We ran r²SCAN on PdPuO₄ in No. 14 and found that its heat of formation is -1.91 eV atom⁻¹.

When LaHf₂Rh₂ in No. 139 is calculated with r²SCAN, the heat of formation is -0.71 eV atom⁻¹.

When C₁₈H₂₂Cl₄N₆O₄Pt in No. 2 is calculated with r2SCAN+rVV10, the heat of formation is -0.19 eV atom⁻¹.

When C₁₀H₁₃Cl₂NO₄ in No. 2 is calculated with r2SCAN+rVV10, the heat of formation is -0.37 eV atom⁻¹.

When Ni₂Te₃ in No. 166 is calculated with r2SCAN+rVV10, the heat of formation is -0.15 eV atom⁻¹.

We ran r²SCAN on Ca₃Ni₃In in No. 63 and found that its heat of formation is -0.21 eV atom⁻¹.

We ran r²SCAN on TaCoB in Pnma and found that its heat of formation is -0.57 eV atom⁻¹.

When Na₃B₆O₁₀Cl in No. 19 is calculated with r²SCAN, the heat of formation is -2.51 eV atom⁻¹.

When Rb₂PbO₂ in No. 2 is calculated with r2SCAN+rVV10, the heat of formation is -1.41 eV atom⁻¹.

We ran r²SCAN on Au₆Ga₂Ge in No. 12 and found that its heat of formation is -0.01 eV atom⁻¹.

When CsNpF₄ in No. 62 is calculated with r2SCAN+U, the heat of formation is -3.78 eV atom⁻¹.

When KPu₂F₈ in No. 12 is calculated with r2SCAN+U, the heat of formation is -3.90 eV atom⁻¹.